{"formula": "V3Cr3Ge2", "sg": "R32", "xc": "PET-OMat-S (machine-learned potential)", "elastic stiffness constant C44 [GPa]": 106.8, "Hill-averaged Poisson ratio": 0.276, "polycrystalline longitudinal elastic wave velocity vl [km/s]": 6.821, "polycrystalline transverse sound velocity [km/s]": 3.797, "θD from the mean sound velocity [K]": 539.8}
{"formula": "ordered Ta3Al0.5Ga0.5", "sg": "P-4m2", "xc": "SevenNet-0 (machine-learned potential)", "elastic stiffness constant C44 [GPa]": 44.98, "Hill-averaged Poisson ratio": 0.385, "polycrystalline longitudinal elastic wave velocity vl [km/s]": 4.225, "polycrystalline transverse sound velocity [km/s]": 1.824, "θD from the mean sound velocity [K]": 236.1}
{"formula": "ordered Ba0.8Ca0.2O", "sg": "I4/m", "xc": "rigid-ion Morse (force field)", "elastic stiffness constant C44 [GPa]": 19.68, "Hill-averaged Poisson ratio": 0.278, "polycrystalline longitudinal elastic wave velocity vl [km/s]": 4.299, "polycrystalline transverse sound velocity [km/s]": 2.383, "θD from the mean sound velocity [K]": 294.8}
{"formula": "Ca2CrRh3", "sg": "R-3m", "xc": "SevenNet-0 (machine-learned potential)", "elastic stiffness constant C44 [GPa]": 15.89, "largest normal-mode wavenumber at the simulation cell's Brillouin-zone center [cm⁻¹]": 287.4, "Hill-averaged Poisson ratio": 0.406, "polycrystalline longitudinal elastic wave velocity vl [km/s]": 4.537, "polycrystalline transverse sound velocity [km/s]": 1.807, "θD from the mean sound velocity [K]": 232.0}
{"formula": "La3NiN3", "sg": "P4/mmm", "xc": "MACE-MPA-0 (machine-learned potential)", "elastic stiffness constant C44 [GPa]": 23.53, "Hill-averaged Poisson ratio": 0.336, "polycrystalline longitudinal elastic wave velocity vl [km/s]": 4.798, "polycrystalline transverse sound velocity [km/s]": 2.384, "θD from the mean sound velocity [K]": 306.5}
{"formula": "TaRuCo2", "sg": "I4/mmm", "xc": "PET-OMat-S (machine-learned potential)", "elastic stiffness constant C44 [GPa]": 151.6, "Hill-averaged Poisson ratio": 0.278, "polycrystalline longitudinal elastic wave velocity vl [km/s]": 5.548, "polycrystalline transverse sound velocity [km/s]": 3.078, "θD from the mean sound velocity [K]": 433.8}
{"formula": "CClP", "sg": "I4mm", "case": "pressure: 1.5 GPa", "xc": "PBEsol+D3(BJ)", "elastic stiffness constant C44 [GPa]": -5.25}
{"formula": "TiMn4In", "sg": "F-43m", "xc": "DFT (PBEsol)", "elastic stiffness constant C44 [GPa]": 40.90, "highest spin moment of any atom [Bohr magnetons]": 0.468, "Hill-averaged Poisson ratio": 0.389, "polycrystalline longitudinal elastic wave velocity vl [km/s]": 5.701, "polycrystalline transverse sound velocity [km/s]": 2.429, "θD from the mean sound velocity [K]": 350.4}
{"formula": "RuH3", "sg": "Pm-3m", "xc": "DFT (r2SCAN)", "elastic stiffness constant C44 [GPa]": 70.20, "Hill-averaged Poisson ratio": 0.303, "polycrystalline longitudinal elastic wave velocity vl [km/s]": 7.062, "polycrystalline transverse sound velocity [km/s]": 3.756, "θD from the mean sound velocity [K]": 706.9}
{"formula": "InGaMgSe4", "sg": "R3m", "xc": "DFT (r2SCAN)", "elastic stiffness constant C44 [GPa]": 12.58, "Hill-averaged Poisson ratio": 0.307, "polycrystalline longitudinal elastic wave velocity vl [km/s]": 3.642, "polycrystalline transverse sound velocity [km/s]": 1.921, "θD from the mean sound velocity [K]": 216.1}
{"formula": "RhGa2Al6", "sg": "P-62m", "xc": "PET-OMat-S (machine-learned potential)", "elastic stiffness constant C44 [GPa]": 27.17, "Hill-averaged Poisson ratio": 0.337, "polycrystalline longitudinal elastic wave velocity vl [km/s]": 5.275, "polycrystalline transverse sound velocity [km/s]": 2.615, "θD from the mean sound velocity [K]": 342.0}
{"formula": "V4Cr", "sg": "R-3m", "xc": "MACE-MPA-0 (machine-learned potential)", "elastic stiffness constant C44 [GPa]": 79.59, "Hill-averaged Poisson ratio": 0.389, "polycrystalline longitudinal elastic wave velocity vl [km/s]": 6.622, "polycrystalline transverse sound velocity [km/s]": 2.819, "θD from the mean sound velocity [K]": 404.6}
{"formula": "WTa5Ag2", "sg": "P-4m2", "xc": "MACE-MPA-0 (machine-learned potential)", "elastic stiffness constant C44 [GPa]": 48.09, "Hill-averaged Poisson ratio": 0.336, "polycrystalline longitudinal elastic wave velocity vl [km/s]": 3.965, "polycrystalline transverse sound velocity [km/s]": 1.970, "θD from the mean sound velocity [K]": 253.4}
{"formula": "Ca5Au4Cd", "sg": "P4/mmm", "xc": "SevenNet-0 (machine-learned potential)", "elastic stiffness constant C44 [GPa]": 16.83, "Hill-averaged Poisson ratio": 0.339, "polycrystalline longitudinal elastic wave velocity vl [km/s]": 2.951, "polycrystalline transverse sound velocity [km/s]": 1.456, "θD from the mean sound velocity [K]": 165.9}
{"formula": "ThSi2-type yttrium disilicide", "xc": "PET-MAD-S 1.6 (machine-learned potential)", "elastic stiffness constant C44 [GPa]": 25.02, "Hill-averaged Poisson ratio": 0.367, "polycrystalline longitudinal elastic wave velocity vl [km/s]": 5.268, "polycrystalline transverse sound velocity [km/s]": 2.415, "θD from the mean sound velocity [K]": 302.9}
{"formula": "CoPd4Ni2Ag", "sg": "P4mm", "xc": "EAM (force field)", "elastic stiffness constant C44 [GPa]": 71.81, "Hill-averaged Poisson ratio": 0.361, "polycrystalline longitudinal elastic wave velocity vl [km/s]": 4.592, "polycrystalline transverse sound velocity [km/s]": 2.141, "θD from the mean sound velocity [K]": 298.9}